Simulation summary

Formula; Symmetry; Case; Functional; Remark; Surface energy [J/m2]
MoAlSb(100) surface; I4mm; slab thickness = 5.2 Å; HSE06 hybrid DFT; doubtful: it includes the strain energy of another functional's geometry; 1.82
InBi(11-20) surface; P-6m2; slab thickness = 5.1 Å; r2SCAN meta-GGA; -; 0.27
CsTlCu2Cl4(100) surface; I222; slab thickness = 11.1 Å; MACE-MPA-0+D3(BJ) (machine-learned potential); -; 0.18
ScGe; I41/amd; (001) surface, 10.0 Å film; HISS; doubtful: it includes the strain energy of another functional's geometry; 1.07
La2NiAu2; C2/m; (001) surface, 10.5 Å film; PET-OMat-S (machine-learned potential); -; 0.68
V2IrTe6(110) surface; C2/m; slab thickness = 7.7 Å; r2SCAN meta-GGA; -; 0.77
BaCu2S2(001) surface; Pnma; slab thickness = 20.4 Å; HSE06 hybrid DFT; -; 0.61
Ti4Mo(101) surface; I4/m; slab thickness = 8.7 Å; HSEsol; doubtful: it includes the strain energy of another functional's geometry; 2.42
ScNi2Al2(100) surface; P4/nmm; slab thickness = 7.6 Å; HSE12s; doubtful: it includes the strain energy of another functional's geometry; 1.69
β-U2N3(0001) surface; -; slab thickness = 11.3 Å; r2SCAN meta-GGA; -; 1.25
BaNi2SnSb(100) surface; P4/nmm; slab thickness = 9.0 Å; PET-OMat-S (machine-learned potential); -; 0.64
Mg3RhAl3Si2(10-10) surface; P-62m; slab thickness = 5.8 Å; HSE06 hybrid DFT; doubtful: it includes the strain energy of another functional's geometry; 1.12